DFT results

TaMoS4 in P-6m2, Nb substituting for Mo, 1 in 4 | r2SCAN+rVV10 (remark: doubtful) | D(E) averaged from about 0.4 eV below to about 0.4 eV above E_F: 0.422 states/eV per atom
TiNb7N8 in Pmm2, Ta substituting for Nb (site 5 of 5), 14.3% Ta | r²SCAN | D(E) averaged from about 0.4 eV below to about 0.4 eV above E_F: 0.262 states/eV per atom
W3Mo in Cmmm, Zr substituting for W (site 4 of 4), 16.7% Zr | PBEsol | D(E) averaged from about 0.4 eV below to about 0.4 eV above E_F: 0.576 states/eV per atom
manganese diboride in P6/mmm, #191 | LDA | D(E) averaged from about 0.4 eV below to about 0.4 eV above E_F: 0.317 states/eV per atom | max. atomic spin moment m_s: 2.005 μB [experiment: ordered moment 2.6 μB (for Mn, 77 K)]
face-centered cubic palladium, substitutional platinum (Pt_Pd), 1 in 27 | r²SCAN (remark: doubtful) | D(E) averaged from about 0.4 eV below to about 0.4 eV above E_F: 1.508 states/eV per atom
HfZr2Ti3NiAl2 in Amm2, #38 | LDA | D(E) averaged from about 0.4 eV below to about 0.4 eV above E_F: 1.056 states/eV per atom | energy relative to the composition-weighted average of Hf3Ti3NiAl2 and Zr3Ti3NiAl2 in their Amm2 forms: 8.664 meV atom⁻¹
Ga2NAs in P3m1, #156, neutral nitrogen vacancy (V_N), 36-atom cell | r²SCAN (remark: doubtful: a label or description may not fit the structure that was computed) | D(E) averaged from about 0.4 eV below to about 0.4 eV above E_F: 0.142 states/eV per atom
anti-NiAs-type niobium nitride, neutral nitrogen vacancy (V_N), 36-atom cell | WC | D(E) averaged from about 0.4 eV below to about 0.4 eV above E_F: 0.294 states/eV per atom
cadmium oxide in Fm-3m, #225, indium replacing cadmium (In_Cd), 6.25% In | r²SCAN | D(E) averaged from about 0.4 eV below to about 0.4 eV above E_F: 0.036 states/eV per atom
CoPt2NiSi4 in Pm, #6, under +0.5% of biaxial strain in the (001) plane (on the ordered crystal's own axes) | SCAN | D(E) averaged from about 0.4 eV below to about 0.4 eV above E_F: 0.255 states/eV per atom
TiNiSi2 in P4/mmm, #123 | LDA | D(E) averaged from about 0.4 eV below to about 0.4 eV above E_F: 0.497 states/eV per atom
Na2NBr in P-6m2, #187, oxygen replacing nitrogen (O_N), 1 in 8 | r²SCAN | D(E) averaged from about 0.4 eV below to about 0.4 eV above E_F: 0.318 states/eV per atom